{"compound": "AuInS2", "space_group": "P3m1", "method": "PBE+D3(BJ)", "energy of formation [eV/atom]": -0.26}
{"compound": "Ge2In2O5", "space_group": "P-3m1", "method": "rev-vdW-DF2", "energy of formation [eV/atom]": -1.22}
{"compound": "Ce2TaPO8", "space_group": "Cm", "method": "MACE-MPA-0 (machine-learned potential)", "energy of formation [eV/atom]": -2.95}
{"compound": "CoFe", "space_group": "R-3m", "system": "started as CuPt type", "method": "r2SCAN", "remark": "doubtful: it includes the strain energy of another functional's geometry", "energy of formation [eV/atom]": 0.01}